When MgO:Be (rock salt, 2 Be_Mg in 16 f.u.) (one quasi-random cell, (001) film at +2% biaxial strain, space group P1) is calculated with HSE06 on r²SCAN+rVV10 geometries (remark: not checked against measurements), the calculated band gap Eg is 6.19 eV.